We ran HISS on the (110) Au5 Ge1 Zn4 surface (P4/mmm) (slab thickness = 9.1 Å) (remark: doubtful) and found that its density of states within about 0.2 eV of the Fermi level is 0.244 states/eV per atom.